Calculated properties

According to BEEF-vdW, on RPBE's structures, the (001) surface of tantalum tungsten carbide Ta$_3$W$_4$C$_3$ (I4/mmm) (slab: large) has a H adsorption energy (BEEF-vdW) of -0.26 eV.
At the BEEF-vdW, on RPBE's structures level, an Al1 Ge1 Pt3 Si1(100) slab (P2$_1$/c) (slab: large) shows a H adsorption energy (BEEF-vdW) of -0.06 eV, an E$_{ads}$ of CO (BEEF-vdW) of -0.65 eV and a BEEF-vdW adsorption energy difference E$_{ads}$(H) − E$_{ads}$(CO) of 0.60 eV.
At the BEEF-vdW, on RPBE's structures level, the (010) surface of Ti3CO2 (Fddd) shows a H adsorption energy (BEEF-vdW) of -0.19 eV, a N adsorption energy (BEEF-vdW) of -0.34 eV and a hydrogen adsorption energy minus nitrogen adsorption energy with the BEEF-vdW functional of 0.14 eV.
According to BEEF-vdW, on RPBE's structures, the (001) surface of CaAgTlIn intermetallic (Pmma) (remark: relaxed again to a volume 9% larger than its try's) has a H adsorption energy (BEEF-vdW) of 0.40 eV, an E$_{ads}$ of CO (BEEF-vdW) of -0.58 eV and a BEEF-vdW adsorption energy difference E$_{ads}$(H) − E$_{ads}$(CO) of 0.98 eV.
According to BEEF-vdW, on RPBE's structures, the (001) surface of Ba$_6$Ag$_5$ intermetallic (Immm) (remark: relaxed again to a volume 10% larger than its try's) has a H adsorption energy (BEEF-vdW) of -0.54 eV, an E$_{ads}$ of CO (BEEF-vdW) of -1.13 eV and a BEEF-vdW adsorption energy difference E$_{ads}$(H) − E$_{ads}$(CO) of 0.59 eV.
At the BEEF-vdW, on RPBE's structures level, a C4 O2 Ti9(10-14) slab (P-3c1) shows a H adsorption energy (BEEF-vdW) of -1.05 eV.
According to BEEF-vdW, on RPBE's structures, a Ge8 Ir1 Pd21 Te6(001) slab (Cm) (slab: large) has a H adsorption energy (BEEF-vdW) of -0.17 eV, a S adsorption energy (BEEF-vdW) of -0.60 eV and a hydrogen adsorption energy minus sulfur adsorption energy with the BEEF-vdW functional of 0.43 eV.
According to BEEF-vdW, on RPBE's structures, an ordered Zr$_{0.75}$Ti$_{0.25}$C(31-1) slab (C2/m) has a H adsorption energy (BEEF-vdW) of -0.52 eV, a N adsorption energy (BEEF-vdW) of -0.55 eV and a hydrogen adsorption energy minus nitrogen adsorption energy with the BEEF-vdW functional of 0.02 eV.